Task: estimate the r2SCAN meta-GGA result for N_O in low-density a-InGaZnO4 (5.24 g/cm³) (charge -1, as a nitride ion, with N bonded to Ga at 1.85 Å, In at 2.12 Å, In at 2.14 Å) (remark: a learned potential made the glass).
Answer: highest harmonic wavenumber of the defect with the host atoms frozen 708 cm^-1 and atoms-in-molecules (AIM) charge on that nitrogen atom -1.53 e

Task: estimate the r2SCAN meta-GGA result for fluorine substituting for oxygen in amorphous indium gallium zinc oxide (In:Ga:Zn = 2:1:1) (charge +1, as a fluoride ion, with F bonded to Ga at 1.89 Å, In at 2.18 Å, Zn at 2.18 Å) (remark: a learned potential made the glass).
Answer: highest harmonic wavenumber of the defect with the host atoms frozen 485 cm^-1 and atoms-in-molecules (AIM) charge on that fluorine atom -0.78 e

Task: estimate the r2SCAN meta-GGA result for N on O's site in amorphous In-Ga-Zn oxide (In:Ga:Zn = 1:1:4) (charge -1, as a nitride ion, with N bonded to Ga at 1.90 Å, Zn at 1.91 Å, Zn at 1.95 Å, In at 2.15 Å) (remark: a learned potential made the glass).
Answer: highest harmonic wavenumber of the defect with the host atoms frozen 684 cm^-1 and atoms-in-molecules (AIM) charge on that nitrogen atom -1.56 e

Q: What does r2SCAN meta-GGA give for a-In-Ga-O (In:Ga = 1:1) containing an Cl_i defect (charge -1, as a chloride ion, with Cl bonded to In at 2.63 Å, In at 2.67 Å, Ga at 2.70 Å) (remark: a learned potential made the glass)?
A: The highest harmonic wavenumber of the defect with the host atoms frozen is 238 cm^-1 and the atoms-in-molecules (AIM) charge on that chlorine atom is -0.70 e.

Task: estimate the r2SCAN meta-GGA result for F on O's site in amorphous In-Ga-Zn oxide (In:Ga:Zn = 2:2:1) (charge +1, as a fluoride ion, with F bonded to Ga at 1.90 Å, In at 2.34 Å) (remark: a learned potential made the glass).
Answer: highest harmonic wavenumber of the defect with the host atoms frozen 416 cm^-1 and atoms-in-molecules (AIM) charge on that fluorine atom -0.80 e

Q: What does r2SCAN meta-GGA give for Cl on O's site in amorphous In-Ga oxide (In:Ga = 1:5) (charge -1, as a chloride ion, with two electrons trapped near it, with Cl bonded to Ga at 2.33 Å) (remark: a learned potential made the glass)?
A: The highest harmonic wavenumber of the defect with the host atoms frozen is 264 cm^-1 and the atoms-in-molecules (AIM) charge on that chlorine atom is -0.68 e.

Q: What does r2SCAN meta-GGA give for a-In-Zn-O (In:Zn = 1:3) containing an F_i defect (q = -1, fluoride, d(F–In) = 2.15 Å, d(F–Zn) = 2.16 Å, 2.24 Å) (remark: a learned potential made the glass)?
A: The highest harmonic wavenumber of the defect with the host atoms frozen is 378 cm^-1 and the atoms-in-molecules (AIM) charge on that fluorine atom is -0.80 e.

Q: What does r2SCAN meta-GGA give for interstitial fluorine in amorphous indium gallium zinc oxide (In:Ga:Zn = 1:2:1) (Q = -1, fluoride ion, CN = 2, F–Zn/F–Ga distances 2.04/2.05 Å) (remark: a learned potential made the glass)?
A: The highest harmonic wavenumber of the defect with the host atoms frozen is 355 cm^-1 and the atoms-in-molecules (AIM) charge on that fluorine atom is -0.81 e.